Sc₇Si₂Te₂ (space group Imm2) was studied in r2SCAN, where its bulk modulus equals 77 GPa.

A neutral Se vacancy (VSe) in Nb₂Te₂Se (space group C2/m) was studied in r2SCAN, where its change of the net moment by a vacancy equals 0.74 μB.

the (100) lithium calcium orthosilicate surface (space group I4̄2m) was studied in r2SCAN, where its semilocal ionisation energy equals 7.92 eV and its semilocal electron affinity equals 1.71 eV.

Within r2SCAN, Sn₇Ge₁₆MoO₄₈ (space group P1) is found to have a volume of 13.3 Å³ per atom.

Within r2SCAN, Sc₅Co (space group C2/m) is found to have a shear modulus of 32 GPa and a Young's modulus of 81 GPa.

Within r2SCAN, CsCd₄As₃ (space group P4/mmm) is found to have an electronic permittivity by r2SCAN of 10.84.

AgAl₃As₂Se₂ (space group P4̄m2) was studied in DD-r2SCANH with spin-orbit coupling, where its excess of the least direct gap over the band gap by DD-r2SCANH equals 0.00 eV.

Within HSE06, Ba₂MoO₄ (space group I4/mmm) is found to have a volume of 15.6 Å³ per atom.

BiSe2 (space group C2/m) was studied in HSE06, where its calculated least direct gap equals 1.33 eV and its calculated band gap with spin-orbit coupling equals 0.72 eV.

rock-salt thorium nitride (space group Fm3̄m) was studied in r2SCAN, where its formation energy equals -1.73 eV per atom. Experiment gives it a formation enthalpy of -93.5 kcal/mol, or -2.03 eV/atom (single crystal, 298 K).

Within r2SCAN+rVV10, Ni₅AsTe₂ (space group I4/mmm) is found to have a formation energy of -0.20 eV per atom.

Within the study of a defect (r2SCAN+rVV10, against HSE06's band edges), Pb substituting for Mg (PbMg) in MgIn₂SnAs₄ (space group I4̄2m) is found to have a defect's formation energy in mid-gap, under the growth that favours it of 0.62 eV.